We ran DFT (r2SCAN) on LaNi3Al2 [P6/mmm] and found that its imaginary part of the dielectric constant due to interband transitions at 0.5 eV is 58, its imaginary part of the dielectric constant due to interband transitions at 0.75 eV is 41, its imaginary part of the dielectric constant due to interband transitions at 1 eV is 28, its imaginary part of the dielectric constant due to interband transitions at 1.25 eV is 22, its imaginary part of the dielectric constant due to interband transitions at 1.5 eV is 17 and its imaginary part of the dielectric constant due to interband transitions at 2 eV is 11.
When B27 HfB is calculated with DFT (r2SCAN), the imaginary part of the dielectric constant due to interband transitions at 3 eV is 11 and the imaginary part of the dielectric constant due to interband transitions at 5 eV is 8.9.
When Al2Co2Ge [P-3m1, #164] is calculated with DFT (r2SCAN), the imaginary part of the dielectric constant due to interband transitions at 3 eV is 10 and the imaginary part of the dielectric constant due to interband transitions at 5 eV is 12.
We ran DFT (r2SCAN) on Zn3Au12Ag [P4/mmm, #123] and found that its imaginary part of the dielectric constant due to interband transitions at 0.5 eV is 120, its imaginary part of the dielectric constant due to interband transitions at 0.75 eV is 38, its imaginary part of the dielectric constant due to interband transitions at 1 eV is 16, its imaginary part of the dielectric constant due to interband transitions at 1.25 eV is 8.9, its imaginary part of the dielectric constant due to interband transitions at 1.5 eV is 6.0 and its imaginary part of the dielectric constant due to interband transitions at 2 eV is 3.5.
When SnAg2Ca4 [R-3m, #166] is calculated with DFT (r2SCAN), the imaginary part of the dielectric constant due to interband transitions at 0.5 eV is 37, the imaginary part of the dielectric constant due to interband transitions at 0.75 eV is 31, the imaginary part of the dielectric constant due to interband transitions at 1 eV is 30, the imaginary part of the dielectric constant due to interband transitions at 1.25 eV is 31, the imaginary part of the dielectric constant due to interband transitions at 1.5 eV is 21 and the imaginary part of the dielectric constant due to interband transitions at 2 eV is 15.
When Ba4PtAg2 [C2/m] is calculated with DFT (r2SCAN), the imaginary part of the dielectric constant due to interband transitions at 3 eV is 3.8 and the imaginary part of the dielectric constant due to interband transitions at 5 eV is 3.2.
We ran DFT (r2SCAN) on Ir5Mo3 [Amm2, #38] and found that its imaginary part of the dielectric constant due to interband transitions at 3 eV is 35 and its imaginary part of the dielectric constant due to interband transitions at 5 eV is 14.
When Ti2Rh4Zn3 [P-3m1] is calculated with DFT (r2SCAN), the imaginary part of the dielectric constant due to interband transitions at 0.5 eV is 37, the imaginary part of the dielectric constant due to interband transitions at 0.75 eV is 23, the imaginary part of the dielectric constant due to interband transitions at 1 eV is 34, the imaginary part of the dielectric constant due to interband transitions at 1.25 eV is 36, the imaginary part of the dielectric constant due to interband transitions at 1.5 eV is 27 and the imaginary part of the dielectric constant due to interband transitions at 2 eV is 24.
When AlLaGe2 [Cmcm, #63] is calculated with DFT (r2SCAN), the imaginary part of the dielectric constant due to interband transitions at 3 eV is 17 and the imaginary part of the dielectric constant due to interband transitions at 5 eV is 7.5.
When BePd6Sb2 [P-62m, #189] is calculated with DFT (r2SCAN), the imaginary part of the dielectric constant due to interband transitions at 3 eV is 14 and the imaginary part of the dielectric constant due to interband transitions at 5 eV is 7.2.
When InRhTi [P-62m, #189] is calculated with DFT (r2SCAN), the imaginary part of the dielectric constant due to interband transitions at 3 eV is 17 and the imaginary part of the dielectric constant due to interband transitions at 5 eV is 7.4.
When NiSr2Si3 [Pmm2, #25] is calculated with DFT (r2SCAN), the imaginary part of the dielectric constant due to interband transitions at 0.5 eV is 14, the imaginary part of the dielectric constant due to interband transitions at 0.75 eV is 14, the imaginary part of the dielectric constant due to interband transitions at 1 eV is 16, the imaginary part of the dielectric constant due to interband transitions at 1.25 eV is 14, the imaginary part of the dielectric constant due to interband transitions at 1.5 eV is 13 and the imaginary part of the dielectric constant due to interband transitions at 2 eV is 8.9.
When Pd4Ca3P4 [Pmmm, #47] is calculated with DFT (r2SCAN), the imaginary part of the dielectric constant due to interband transitions at 0.5 eV is 42, the imaginary part of the dielectric constant due to interband transitions at 0.75 eV is 26, the imaginary part of the dielectric constant due to interband transitions at 1 eV is 18, the imaginary part of the dielectric constant due to interband transitions at 1.25 eV is 17, the imaginary part of the dielectric constant due to interband transitions at 1.5 eV is 13 and the imaginary part of the dielectric constant due to interband transitions at 2 eV is 8.9.
When Cu5Pt6Si [Immm, #71] is calculated with DFT (r2SCAN), the imaginary part of the dielectric constant due to interband transitions at 0.5 eV is 43, the imaginary part of the dielectric constant due to interband transitions at 0.75 eV is 32, the imaginary part of the dielectric constant due to interband transitions at 1 eV is 26, the imaginary part of the dielectric constant due to interband transitions at 1.25 eV is 22, the imaginary part of the dielectric constant due to interband transitions at 1.5 eV is 20 and the imaginary part of the dielectric constant due to interband transitions at 2 eV is 20.
We ran DFT (r2SCAN) on Li4TaO5 [I4/m] and found that its imaginary part of the dielectric constant due to interband transitions at 3 eV is 0.20 and its imaginary part of the dielectric constant due to interband transitions at 5 eV is 0.41.
We ran DFT (r2SCAN) on ZnAu3Ca2 [Pmm2, #25] and found that its imaginary part of the dielectric constant due to interband transitions at 0.5 eV is 47, its imaginary part of the dielectric constant due to interband transitions at 0.75 eV is 25, its imaginary part of the dielectric constant due to interband transitions at 1 eV is 12, its imaginary part of the dielectric constant due to interband transitions at 1.25 eV is 10, its imaginary part of the dielectric constant due to interband transitions at 1.5 eV is 12 and its imaginary part of the dielectric constant due to interband transitions at 2 eV is 9.7.